Calculated properties

Compound	System	Method	Remark	Result
O vacancy with added H and Cl near the interface of SiO2 on Si(001) (model 2)	0.8 Å into the Si from interface 1	HSE06	one site in one model; a metastable level; this method missed its lab check	+2/+1 trap level above the silicon valence band edge 0.22 eV
near-interface Si vacancy in HfO₂/Si(001)	1.7 Å into the Si from interface 1, the upper (001) face of Si against HfO2, at a site bonded to 4 Si	TASK	one site in one model; the defect moves or rebonds away from this site; includes a wider rearrangement of the stack; not converged with the cell's size; the same calculation in HSE06 missed its lab check	+1/0 trap level above the silicon valence band edge 0.30 eV
interstitial H near the interface of HfSiO4 on Si(001)	0.2 Å into the amorphous HfSiO4 from interface 2, the lower (001) face of Si against HfSiO4, bonded to 1 O at charge +1, bonded to 1 Si at charge -1	TASK	one site in one model; the same calculation in HSE06 missed its lab check	0/-1 trap level above the silicon valence band edge 0.41 eV
interstitial O near the interface of Si2N2O on Si(001)	0.6 Å into the Si from interface 2, bonded to 2 Si at charge 0, bonded to 2 Si at charge -2	HSE06	one site in one model; one charge is only metastable; the defect moves or rebonds away from this site; this method missed its lab check	0/-1 trap level above the silicon valence band edge 4.18 eV; distance of the (0/-1) trap level below E_C of Si -3.05 eV; (0/-1) charge transition level above the a-Si₂N₂O VBM 5.89 eV; trap depth below the conduction band of amorphous Si₂N₂O, 0/-1 transition -0.88 eV
regular Si-Si bond with added H and Cl near the interface of Si4O5N2 on Si(001)	1.0 Å into the Si from interface 1	TASK	one site in one model; one charge is only metastable; its rebonding leaves an atom further out short of a bond; the defect moves or rebonds away from this site; the same calculation in HSE06 missed its lab check	-1/-2 trap level above the silicon valence band edge 1.51 eV